At the rev-vdW-DF2 level, the (CH<sub>3</sub>)<sub>3</sub>CN adlayer on the Mo/Si-terminated (110) surface of tetragonal MoSi<sub>2</sub> (1.61 nm² surface supercell) shows a work function at a coverage of 2.5 per nm² of 3.21 eV, an average Bader charge per adsorbate at a coverage of 2.5 nm⁻² of -1.41 e, a work function at a coverage of 3.1 per nm² of 3.10 eV and an average Bader charge per adsorbate at a coverage of 3.1 nm⁻² of -1.41 e. According to rev-vdW-DF2, a C5H5 overlayer on Si-terminated CoSi<sub>2</sub>(111) (1.49 nm² surface supercell) has a work function at a coverage of 5.4 per nm² of 4.08 eV and an average Bader charge per adsorbate at a coverage of 5.4 nm⁻² of -0.88 e. At the rev-vdW-DF2 level, an adlayer of atomic N on Co/Si-terminated CoSi(100) (1.17 nm² cell) (remark: the surface itself rearranges; at best metastable in rev-vdW-DF2; lies above a mixture of thinner and denser layers in rev-vdW-DF2; may be far too high, as forms that rebuild the surface were set aside) shows a work function at a coverage of 10.2 per nm² of 5.02 eV, an average Bader charge per adsorbate at a coverage of 10.2 nm⁻² of -1.81 e, a work function at a coverage of 11.9 per nm² of 5.27 eV and an average Bader charge per adsorbate at a coverage of 11.9 nm⁻² of -1.80 e. At the RPBE//r2SCAN+rVV10 level, initially bare Ru(0001), after adsorbing 7.9 O per nm² (0.76 nm² cell) (remark: r2SCAN+rVV10 missed its lab check on level shifts) shows a WF of 5.54 eV and a work function change upon surface modification of 0.75 eV. At the r2SCAN+rVV10 level, pseudomorphic Ag on bare TiC(100) (3 monolayers) shows a WF of 4.40 eV, a minimum first-layer–substrate C distance of 2.23 Å, a mean Bader charge per first-layer atom of -0.01 e, an abs(m<sub>s</sub>) per atom in the topmost layer, Hirshfeld partitioning of 0.00 μ_B and an E<sub>d</sub> − E<sub>F</sub> of the surface layer of -4.12 eV. According to rev-vdW-DF2, a layer of surface-bound NH<sub>2</sub> on (010)-oriented NiSi with nickel–silicon termination (unit cell with b < a < c) (1.16 nm² surface supercell) has a work function at a coverage of 6.9 per nm² of 3.22 eV, an average Bader charge per adsorbate at a coverage of 6.9 nm⁻² of -0.75 e, a work function at a coverage of 7.8 per nm² of 3.04 eV and an average Bader charge per adsorbate at a coverage of 7.8 nm⁻² of -0.74 e. According to rev-vdW-DF2, an adlayer of atomic F on Si-terminated tetragonal WSi2(112) (1.24 nm² cell) has a work function at a coverage of 0.8 per nm² of 4.84 eV, an average Bader charge per adsorbate at a coverage of 0.8 nm⁻² of -0.87 e, a work function at a coverage of 2.4 per nm² of 5.32 eV, an average Bader charge per adsorbate at a coverage of 2.4 nm⁻² of -0.86 e, a work function at a coverage of 4.8 per nm² of 6.13 eV and an average Bader charge per adsorbate at a coverage of 4.8 nm⁻² of -0.86 e. According to r2SCAN+rVV10, Hf lattice-matched in-plane to an V(100) substrate (1 ML film) (remark: the slab's magnetism may be an artefact) has a WF of 4.22 eV, a minimum first-layer–substrate V distance of 2.76 Å, a mean Bader charge per first-layer atom of 0.06 e, an abs(m<sub>s</sub>) per atom in the topmost layer, Hirshfeld partitioning of 0.50 μ_B and an E<sub>d</sub> − E<sub>F</sub> of the surface layer of 1.69 eV. At the rev-vdW-DF2 level, atomic chlorine adsorbed as a layer on Al-terminated Al<sub>3</sub>Ti(110) (1.4 nm² surface supercell) (remark: the surface itself rearranges; at best metastable in rev-vdW-DF2; lies above a mixture of thinner and denser layers in rev-vdW-DF2) shows a work function at a coverage of 7.1 per nm² of 5.18 eV and an average Bader charge per adsorbate at a coverage of 7.1 nm⁻² of -0.83 e. According to rev-vdW-DF2, CH<sub>3</sub>C adlayer on the Ni-terminated δ-Ni<sub>2</sub>Si(100) surface (lattice parameters b < a < c) (1.05 nm² surface supercell) has a work function at a coverage of 9.6 per nm² of 3.43 eV and an average Bader charge per adsorbate at a coverage of 9.6 nm⁻² of -0.78 e. At the r2SCAN meta-GGA level, a self-supporting film (orientation (0001), thickness 1.11 nm) of hexagonal molybdenum phosphide (space group P-6m2, no. 187) (7-atomic-layer slab, Mo termination on both surfaces, ordered F overlayer adsorbed on the upper one at a coverage of 5.5 atoms/nm²) (remark: this method missed its lab check on elements' work functions; magnetic here, unlike the bulk, perhaps spuriously) shows an average work function of the top and bottom surfaces of 4.37 eV. At the r2SCAN meta-GGA level, a free-standing [110] nanowire (d = 0.48 nm) of cubic copper (space group Fm-3m, no. 225) (4 atoms per period) (remark: this method missed its lab check on elements' work functions) shows a work function Φ of 4.44 eV. At the PBEsol on rescaled r2SCAN geometries level, a free-standing 0.62 nm thick (010) film of TiSi2 (space group Fddd) (with a the shortest axis and c the longest, 9 atomic layers, both faces Si-terminated and cut 0.72 Å above the next Ti layer) (remark: this method missed its lab check on elements' work functions) shows a work function Φ of 4.58 eV. At the RPBE on rescaled r2SCAN geometries level, a self-supporting film (orientation (100), thickness 0.43 nm) of cubic nickel monoaluminide (space group Pm-3m, no. 221) (3 atomic layers, symmetric Al termination) (remark: this method missed its lab check on elements' work functions) shows a work function Φ of 4.08 eV. At the r2SCAN+rVV10 level, S-covered Ni(111) at a coverage of 19.2 S atoms/nm², starting from the clean surface (surface unit cell of 0.62 nm²) (remark: a rebuilt layer, which a real surface needn't reach; its electronic state is in doubt; this method missed its lab check on level shifts) shows a WF of 5.53 eV and a work function change upon surface modification of 0.59 eV. According to r2SCAN meta-GGA, a free-standing [100] nanowire (d = 1.7 nm) of cubic tungsten (space group Im-3m, no. 229) (45 atoms per period) (remark: this method missed its lab check on elements' work functions) has a work function Φ of 4.28 eV. According to RPBE on rescaled r2SCAN geometries, a self-supporting film (orientation (110), thickness 0.99 nm) of tetragonal copper dialuminide (space group I4/mcm, no. 140) (9 atomic layers, Al termination on both faces, as-cut d<sub>12</sub> = 1.35 Å to the subsurface Al layer, ordered N overlayer on the top face, coverage 4.9 atoms nm⁻²) (remark: this method missed its lab check on elements' work functions) has an average work function of the top and bottom surfaces of 4.32 eV. At the rev-vdW-DF2 level, an adlayer of atomic Br on Si-terminated NbSi2(10-12) (1.53 nm² cell) shows a work function at a coverage of 5.2 per nm² of 4.96 eV and an average Bader charge per adsorbate at a coverage of 5.2 nm⁻² of -0.58 e. At the DFT (PBEsol) level, a free-standing 1.27 nm diameter [100] nanowire of CoAl (space group Pm-3m) (32 atoms per repeat, as Al16Co16) (remark: this method missed its lab check on elements' work functions) shows a work function Φ of 4.32 eV. At the rev-vdW-DF2 level, an adlayer of CH3O on Mo(321) (1.11 nm² cell) (remark: the surface itself rearranges; a forced packing, past saturation) shows a work function at a coverage of 16.2 per nm² of 3.15 eV and an average Bader charge per adsorbate at a coverage of 16.2 nm⁻² of -0.60 e. According to PBEsol on rescaled r2SCAN geometries, a free-standing [100] nanowire (d = 1.06 nm) of cubic rhodium silicide (space group P2<sub>1</sub>3, no. 198) (modeled as a periodic Rh<sub>16</sub>Si<sub>16</sub> cell of 32 atoms) (remark: this method missed its lab check on elements' work functions) has a work function Φ of 4.81 eV. At the PBEsol on rescaled r2SCAN geometries level, a free-standing [110] nanowire (d = 1.5 nm) of cubic AlPt (space group P2<sub>1</sub>3, no. 198) (modeled as a periodic Al<sub>42</sub>Pt<sub>42</sub> cell of 84 atoms) (remark: this method missed its lab check on elements' work functions) shows a work function Φ of 4.62 eV. At the rev-vdW-DF2//r2SCAN+rVV10 level, the initially bare (100) surface of TiN after N→O exchange of 11.2 per nm² (surface unit cell of 0.71 nm²) (remark: the slab may be too thin) shows a WF of 2.86 eV and a work function change upon surface modification of -0.33 eV. According to rev-vdW-DF2, an adlayer of NH2 on Al/Rh-terminated RhAl(110) (1.01 nm² cell) (remark: the surface itself rearranges) has a work function at a coverage of 11.9 per nm² of 3.03 eV, an average Bader charge per adsorbate at a coverage of 11.9 nm⁻² of -0.68 e, a work function at a coverage of 13.8 per nm² of 3.34 eV and an average Bader charge per adsorbate at a coverage of 13.8 nm⁻² of -0.66 e. According to rev-vdW-DF2, an adlayer of Al(CH<sub>3</sub>) on Al-terminated γ-TiAl(110) (1.37 nm² surface supercell) has a work function at a coverage of 8.8 per nm² of 4.57 eV and a work function at a coverage of 9.5 per nm² of 4.39 eV. According to r2SCAN+rVV10, pseudomorphic Ti on Pd(100) (3 monolayers) (remark: the slab's magnetism may be an artefact) has a WF of 4.16 eV, a minimum first-layer–substrate Pd distance of 2.70 Å, an abs(m<sub>s</sub>) per atom in the topmost layer, Hirshfeld partitioning of 1.20 μ_B and an E<sub>d</sub> − E<sub>F</sub> of the surface layer of 1.29 eV. According to r2SCAN+rVV10, S-covered Ir(111) at a coverage of 7.9 S atoms/nm², starting from the clean surface (surface unit cell of 0.76 nm²) (remark: this method missed its lab check on level shifts) has a WF of 4.70 eV and a work function change upon surface modification of -0.95 eV. According to r2SCAN meta-GGA, a self-supporting film (orientation (111), thickness 0.76 nm) of cubic ruthenium monosilicide (space group Pm-3m, no. 221) (9 atomic layers, symmetric Si termination) (remark: this method missed its lab check on elements' work functions) has a work function Φ of 5.18 eV. According to PBEsol on rescaled r2SCAN geometries, a self-supporting film (orientation (111), thickness 0.66 nm) of cubic rhodium (space group Fm-3m, no. 225) (3-atomic-layer slab, ordered N adsorption on the top side at a coverage of 8 × 10¹⁴ atoms/cm²) (remark: this method missed its lab check on elements' work functions) has an average work function of the top and bottom surfaces of 5.65 eV. At the r2SCAN meta-GGA level, a self-supporting film (orientation (110), thickness 0.84 nm) of cubic ruthenium aluminide (space group Pm-3m, no. 221) (number of atomic layers N = 4) (remark: this method missed its lab check on elements' work functions; magnetic here, unlike the bulk, perhaps spuriously) shows a work function Φ of 4.78 eV. At the PBEsol on rescaled r2SCAN geometries level, a self-supporting film (orientation (110), thickness 1.71 nm) of cubic nickel disilicide (space group Fm-3m, no. 225) (number of atomic layers N = 9) (remark: this method missed its lab check on elements' work functions) shows a work function Φ of 4.66 eV. At the r2SCAN+rVV10 level, V lattice-matched in-plane to an Pd(100) substrate (3 ML) (remark: the slab's magnetism may be an artefact) shows a WF of 3.70 eV, a minimum first-layer–substrate Pd distance of 2.61 Å, a mean Bader charge per first-layer atom of 0.46 e, an abs(m<sub>s</sub>) per atom in the topmost layer, Hirshfeld partitioning of 1.56 μ_B and an E<sub>d</sub> − E<sub>F</sub> of the surface layer of 0.74 eV.